PBE+D3(BJ) run on Sn3SSe5 [P3m1, no. 156], P replacing Se (site 5 of 5), site fraction 1/20 finished: lattice parameter a = 3.826 angstrom, c-axis length = 17.65 angstrom, average distance from the dopant site to its 3 nearest neighbors = 2.608 angstrom, per-atom volume change ΔV/V0 = -1.820 %